Simulation summary

| Formula | Symmetry | Case | Functional | Relative energy per 8-atom cell (above its nonmagnetic state) [eV] |
|---|---|---|---|---|
| TaSi2 | P6222 | free-standing 0.47 nm diameter [0001] nanowire, 8 atoms per repeat, as Ta3Si5, in a competing spin state with moments of up to 0.04 μB that sum to 0.11 μB | r2SCAN | -0.003 |